Calculated properties

Within PBEsol, the (11-20) surface plane of lithium niobate-type zinc metagermanate (5.0 Å film) is found to have an ionization potential of 6.51 eV.